First-principles data

compound & symmetry & case & method & remark & result \\
\hline
aluminium antimonide & #216 & biaxially strained by +3% in the (111) plane & r²SCAN & - & strain-induced change in total energy 18.73 meV atom⁻¹; average in-plane stress (tensile positive) 3.392 GPa \\
InGaSSe & P3m1 & -1.2% biaxial strain in the (0001) plane & MACE-MPA-0+D3(BJ) (machine-learned potential) & - & strain-induced change in total energy 2.385 meV atom⁻¹; average in-plane stress (tensile positive) -1.249 GPa \\
Zr2Al & I4/mcm & +0.8% biaxial strain in the (001) plane & PET-OMat-S (machine-learned potential) & - & strain-induced change in total energy 0.957 meV atom⁻¹; average in-plane stress (tensile positive) 0.909 GPa \\
CuPt-ordered InGaAs$_{2}$ & #160 & biaxially strained by +3% in the (0001) plane & PBE+D3(BJ) & - & strain-induced change in total energy 17.08 meV atom⁻¹; average in-plane stress (tensile positive) 3.388 GPa \\
LaY & #187 & (0001) plane strained biaxially by +3.6%, remaining dimensions unchanged & LDA & doubtful & strain-induced change in total energy 21.12 meV atom⁻¹ \\
Fe$_{3}$Co$_{2}$Mn & #164 & (0001) plane strained biaxially by +1.5%, remaining dimensions unchanged & PET-OMat-S (machine-learned potential) & - & strain-induced change in total energy 6.857 meV atom⁻¹; average in-plane stress (tensile positive) 6.162 GPa \\
ordered GeS0.25Se0.25Te0.5 & #6 & (001) plane strained biaxially by -1.6% & optB88-vdW & - & strain-induced change in total energy 3.930 meV atom⁻¹; average in-plane stress (tensile positive) -1.467 GPa \\
TiVGe4 & F222 & -0.8% biaxial strain in the (001) plane & PBEsol & doubtful & strain-induced change in total energy 1.502 meV atom⁻¹ \\
HfWO5 & Pmn21 & +1% biaxial strain in the (100) plane & MACE-MPA-0 (machine-learned potential) & - & strain-induced change in total energy 3.043 meV atom⁻¹; average in-plane stress (tensile positive) 3.230 GPa \\
CsRbZrF$_{6}$ & #164 & [1$\bar{1}$00] axis strained uniaxially by +0.75% & PBEsol & - & strain-induced change in total energy 0.023 meV atom⁻¹; uniaxial stress (+ tensile, − compressive) 0.228 GPa \\
LiAgS$_{2}$ & #58 & [001] axis strained uniaxially by +1.5% & PBEsol & - & strain-induced change in total energy 0.793 meV atom⁻¹; uniaxial stress (+ tensile, − compressive) 0.981 GPa \\
CsRbCl$_{2}$ & #164 & biaxially strained by +3% in the (0001) plane & LDA & - & strain-induced change in total energy 5.227 meV atom⁻¹; average in-plane stress (tensile positive) 0.792 GPa \\
Ba2ZrTiO6 & P4/mmm & +1.2% uniaxial strain along [110] & rigid-ion Morse (force field) & - & strain-induced change in total energy 1.500 meV atom⁻¹; uniaxial stress (+ tensile, − compressive) 2.880 GPa \\
Ca$_{3}$PCl$_{3}$ & #221 & strained +1.2% in shear between [110] and [001] & PBE & - & strain-induced change in total energy 0.265 meV atom⁻¹; shear stress 0.264 GPa \\
LiAgCl2 & R-3m & -1.6% uniaxial strain along [1-100] & optB88-vdW & - & strain-induced change in total energy 0.468 meV atom⁻¹; uniaxial stress (+ tensile, − compressive) -0.496 GPa \\
wurtzite zinc(II) sulfide & - & biaxially strained by -2% in the (0001) plane & PBE & - & strain-induced change in total energy 7.874 meV atom⁻¹; average in-plane stress (tensile positive) -3.054 GPa \\
Ba$_{2}$Bi & #139 & (001) plane strained biaxially by +2%, remaining dimensions unchanged & PET-OMAD-S (machine-learned potential) & - & strain-induced change in total energy 4.746 meV atom⁻¹; average in-plane stress (tensile positive) 0.838 GPa \\
WMoO$_{6}$ & #25 & biaxially strained by +2.4% in the (001) plane & PET-OMat-S (machine-learned potential) & - & strain-induced change in total energy 22.23 meV atom⁻¹; average in-plane stress (tensile positive) 10.32 GPa \\
α-copper indium selenide & - & [001] axis strained uniaxially by -2% & PBE+D3(BJ) & - & strain-induced change in total energy 0.886 meV atom⁻¹; uniaxial stress (+ tensile, − compressive) -0.639 GPa \\
CoNi3Ge2Si2 & Pm & +3% biaxial strain in the (001) plane & PET-MAD-S 1.6 (machine-learned potential) & - & strain-induced change in total energy 15.51 meV atom⁻¹; average in-plane stress (tensile positive) 6.213 GPa \\
InAuS3 & Cc & +1.5% biaxial strain in the (001) plane & PET-OMAD-S (machine-learned potential) & - & strain-induced change in total energy 1.406 meV atom⁻¹; average in-plane stress (tensile positive) 0.630 GPa \\
rutile-type silicon dioxide & - & strained +4.5% in shear between [001] and [110] & BKS (force field) & - & strain-induced change in total energy 13.29 meV atom⁻¹; shear stress 12.41 GPa \\
SnGe & #25 & [010] axis strained uniaxially by -2% & SevenNet-l3i5 (machine-learned potential) & - & strain-induced change in total energy 1.604 meV atom⁻¹; uniaxial stress (+ tensile, − compressive) -0.886 GPa \\
Ag2CuSn & Pmm2 & +2% biaxial strain in the (001) plane, other dimensions held & MACE-MPA-0 (machine-learned potential) & - & strain-induced change in total energy 6.664 meV atom⁻¹; average in-plane stress (tensile positive) 2.791 GPa \\
C15 NbCr2 & Fd-3m & +3% biaxial strain in the (001) plane & SevenNet-l3i5 (machine-learned potential) & - & strain-induced change in total energy 16.95 meV atom⁻¹; average in-plane stress (tensile positive) 6.321 GPa \\
zincblende gallium(III) arsenide & #216 & (110) plane strained biaxially by +2.4%, remaining dimensions unchanged & PET-MAD-S 1.6 (machine-learned potential) & - & strain-induced change in total energy 11.98 meV atom⁻¹; average in-plane stress (tensile positive) 3.361 GPa \\
Fe$_{9}$PtPdNi & #38 & biaxially strained by -4.5% in the (100) plane & EAM (force field) & - & strain-induced change in total energy 15.95 meV atom⁻¹; average in-plane stress (tensile positive) -5.649 GPa \\
WSSe & - & two-dimensional (2D) nanosheet, under an in-plane biaxial strain of -1.2% & WC & - & strain-induced change in total energy 4.811 meV atom⁻¹; mean in-plane stress (σ$_{xx}$ + σ$_{yy}$)/2 (negative in compression) -2.116 N/m \\
manganese(II) selenide & #166 & biaxially strained by +0.75% in the (0001) plane & PET-OMat-S (machine-learned potential) & - & strain-induced change in total energy 0.634 meV atom⁻¹; average in-plane stress (tensile positive) 0.692 GPa \\
SnGe$_{4}$Si & #44 & biaxially strained by -1% in the (001) plane & PBEsol & doubtful & strain-induced change in total energy 1.836 meV atom⁻¹ \\
In2O3 & Pbcn & -0.5% biaxial strain in the (100) plane & PBE & - & strain-induced change in total energy 0.548 meV atom⁻¹; average in-plane stress (tensile positive) -1.152 GPa \\
Ta2Nb2Mo2C3 & C2/m & -1.5% biaxial strain in the (001) plane & MACE-MPA-0 (machine-learned potential) & - & strain-induced change in total energy 9.446 meV atom⁻¹; average in-plane stress (tensile positive) -7.630 GPa \\